1. BaTl2As2 (space group R-3m): GGA-PBEsol (remark: without LO-TO splitting) highest Γ-point phonon frequency 154 cm^-1
2. CdK₂S₄Sn (space group I4̄2m), +1.5% biaxial strain in the (110) plane, other dimensions held: r²SCAN E(ε) − E(0) 2.618 meV/atom, average of the two in-plane principal stresses (tension taken as positive) 1.054 GPa
3. MgAg2SnSe4 (space group P-42m): SevenNet-l3i5 (machine-learned potential) mean atomic volume 28.4 Å³ per atom
4. CrNaS₄Ti (space group Cm), at 5 GPa: HSE lowest q = 0 optical phonon frequency ν_opt (minus sign if imaginary) 90.25 cm^-1